{"formula": "Eu2FeH6", "sg": "Fm-3m", "xc": "r2SCAN", "cell volume per atom [Å³/atom]": 10.7}
{"formula": "CaCo2O4", "sg": "P-6", "case": "nonmagnetic calculation", "xc": "r2SCAN", "cell volume per atom [Å³/atom]": 9.4}
{"formula": "Sr8Zr2Ta19Fe19Co2Sb21S8", "sg": "P3m1", "xc": "r2SCAN", "cell volume per atom [Å³/atom]": 19.4}
{"formula": "Be2PH", "sg": "I-42d", "xc": "r2SCAN", "cell volume per atom [Å³/atom]": 10.3}